DFT results

Within r2SCAN, tetragonal In₂GaP₃ (space group I4̄m2) (-2.25% isotropic strain within the (001) plane) is found to have a strain normal to the (001) plane of 2.194 %.
tetragonal Ba₃Ti₂S₆ (space group I4/mmm) (-0.5% isotropic strain within the (001) plane) was studied in PBEsol, where its strain normal to the (001) plane equals 0.311 %.
Z-phase TaCrN (-0.75% isotropic strain within the (001) plane) was studied in r2SCAN, where its strain normal to the (001) plane equals 0.413 %.
tetragonal CsKRb₂Li₄Te₄ (space group I4mm) (+1.5% isotropic strain within the (001) plane) was studied in r2SCAN, where its strain normal to the (001) plane equals -1.327 %.
NaTbO2 (space group I41/amd) (+0.5% biaxial strain in the (001) plane) was studied in PBEsol, where its strain normal to the (001) plane equals -0.596 %.
Within HSE06, tetragonal InAlSb₂ (space group P4̄m2) (-1.6% isotropic strain within the (001) plane) is found to have a strain normal to the (001) plane of 1.558 %.
tetragonal KAuC₂ (space group P4₂/mmc) (-1.2% isotropic strain within the (001) plane) was studied in r2SCAN, where its strain normal to the (001) plane equals 0.860 %.
Within r2SCAN, tetragonal SrCr₂C₂ (space group I4/mmm) (+0.5% isotropic strain within the (001) plane) is found to have a strain normal to the (001) plane of -0.360 %.
tetragonal HfZrSi₂O₈ (space group I4̄) (-2.4% isotropic strain within the (001) plane) was studied in r2SCAN, where its strain normal to the (001) plane equals 2.360 %.
Within r2SCAN, beta-cristobalite-type germanium(IV) oxide (space group I4̄2d) (+1% isotropic strain within the (001) plane) is found to have a strain normal to the (001) plane of -0.870 %.
Within r2SCAN, tetragonal MgBeGe₂P₄ (space group I4̄) (-2.4% isotropic strain within the (001) plane) is found to have a strain normal to the (001) plane of 2.121 %.
Within r2SCAN, tetragonal WZnAl₂ (space group I4̄m2) (-1% isotropic strain within the (001) plane) is found to have a strain normal to the (001) plane of 0.470 %.
Within r2SCAN, tetragonal Ga₂AlP₂As (space group I4̄m2) (-0.75% isotropic strain within the (001) plane) is found to have a strain normal to the (001) plane of 0.672 %.
Within r2SCAN, tetragonal Zr₂PdSb₃ (space group P4̄m2) (+3% isotropic strain within the (001) plane) is found to have a strain normal to the (001) plane of -2.541 %.
tetragonal niobium(III) nitride (NbN) (space group I4₁md) (-2.4% isotropic strain within the (001) plane) was studied in r2SCAN, where its strain normal to the (001) plane equals 1.146 %.
Within r2SCAN, tetragonal HfCuSi₂ (space group P4/nmm) (+2.4% isotropic strain within the (001) plane) is found to have a strain normal to the (001) plane of -2.345 %.